First-principles data

compound, symmetry, method, average S-site bond length (6 nearest neighbors) [angstrom]
SnGe3S4, C2/m, r²SCAN, 2.768
monoclinic Li₂S₄ScTa, #10, GGA-PBE, 2.572
Ca4CSI2, C2/m, GGA-PBE, 2.871
monoclinic GeS₂Sn, #8, GGA-PBE, 2.873